Q: What does PBEsol give for YCo2Zn (R3m)?
A: The elastic tensor component C12 is 80.76 GPa, the elastic tensor component C13 is 58.81 GPa, the elastic tensor component C33 is 132.8 GPa, the elastic tensor component C44 is 37.23 GPa, the maximum site-projected spin moment is 1.259 Bohr magnetons and the Poisson's ratio (Hill) is 0.299.

Q: What does PBEsol give for Ni3 Rh1 (Pm-3m)?
A: The elastic tensor component C12 is 191.6 GPa, the elastic tensor component C44 is 147.5 GPa, the maximum site-projected spin moment is 0.676 Bohr magnetons, the Poisson's ratio (Hill) is 0.304, the aggregate compressional wave velocity V_P is 6.050 km/s and the polycrystalline transverse sound velocity is 3.210 km/s.

Task: estimate the PBEsol result for Fe2 Mn1 Ni1 (R-3m) (remark: doubtful).
Answer: elastic tensor component C12 136.4 GPa, elastic tensor component C13 85.72 GPa, elastic tensor component C33 470.3 GPa, elastic tensor component C44 112.3 GPa, maximum site-projected spin moment 1.368 Bohr magnetons and Poisson's ratio (Hill) 0.244

Task: estimate the PBEsol result for Al1 Co1 Rh2 (P3m1).
Answer: elastic tensor component C12 147.8 GPa, elastic tensor component C13 113.2 GPa, elastic tensor component C33 442.7 GPa, elastic tensor component C44 92.77 GPa, maximum site-projected spin moment 0.944 Bohr magnetons and Poisson's ratio (Hill) 0.275

Q: What does PBEsol give for Co1 Cu1 Pt2 (R-3m)?
A: The elastic tensor component C12 is 166.9 GPa, the elastic tensor component C13 is 151.4 GPa, the elastic tensor component C33 is 391.2 GPa, the elastic tensor component C44 is 80.85 GPa, the maximum site-projected spin moment is 1.903 Bohr magnetons and the Poisson's ratio (Hill) is 0.316.

Task: estimate the r²SCAN result for Co3Ag (P-6m2).
Answer: elastic tensor component C12 138.3 GPa, elastic tensor component C13 103.3 GPa, elastic tensor component C33 271.2 GPa, elastic tensor component C44 49.98 GPa, maximum site-projected spin moment 1.968 Bohr magnetons and Poisson's ratio (Hill) 0.334